* Ba2N2Cl (space group C2/c): LDA density of states within about 0.2 eV of the Fermi level 0.460 states/eV per atom
* tetragonal MgZn2O3 (space group P-4m2): r²SCAN density 4.758 g/cm³, mean distance to the nearest neighbour 1.970 Å, lattice constant a 3.228 Å, lattice constant c 13.60 Å, mean distance from the O site to its 4 nearest neighbours 1.972 Å
* orthorhombic Y2AlSi2 (space group Immm): optB88-vdW calculated band gap 0.00 eV
* tetragonal Y4Zr (space group I4/m): BEEF-vdW density of states within about 0.2 eV of the Fermi level 1.407 states/eV per atom
* rhombohedral Li2Zn2PSb (space group R3m): GGA-PBEsol (remark: doubtful: the gap is so narrow that the bands may be crossed or inverted) calculated band gap 0.08 eV
* orthorhombic ZrNb3CN3 (space group Amm2): TM volume 11.2 Å³ per atom
* trigonal ordered Zr0.5Ti0.5S2 (space group P-3m1): PBEsol0 calculated smallest direct gap 1.789 eV
* monoclinic Na2H2Cl3F (space group Pm): r²SCAN volume 18.9 Å³ per atom